Simulation summary

Ge solute at the Σ19 (116)/[1-10] symmetrical tilt grain boundary of bcc Mo, substituting on the most open Mo site, one solute atom per 0.61 nm² by r²SCAN (remark: this method missed its lab check) → segregation energy from a substitutional site in bulk Mo (negative if bound) -0.31 eV